DFT results

compound, space group, case, functional, result
BaFeNiP2O8, "R3, No. 146", -, CHGNet 0.3.0 (machine-learned potential), "Hill-averaged shear modulus GH 28.21 GPa; Young's modulus (Voigt–Reuss–Hill average) 72.71 GPa; frequency of the highest optical mode at Γ in the computed cell 1064 cm⁻¹; excess enthalpy over a mechanical mixture of R-3 BaFe2P2O8 and R-3 BaNi2P2O8 -10.27 meV atom⁻¹; Hill-averaged Poisson ratio 0.289; speed of sound (longitudinal, polycrystalline) 4.638 km s⁻¹"
θ-TaN, "P-6m2, No. 187", "Pd_Ta defect, 12.5% Pd", PBEsol+DMFT, maximum dynamically screened moment of a d shell in the paramagnetic state 0.005 μB; max. d-shell μ_inst 0.767 μB